the reactant complex of the gas-phase ligand exchange SiH(N(CH3)2)3 + BH3 → SiH2(N(CH3)2)2 + BH2N(CH3)2, singlet / ωB97X-D3(BJ) / B–N distance (bond formed in the reaction) 1.64 Å / bond order (Mayer) of the B–N bond formed on going from reactants to products 0.68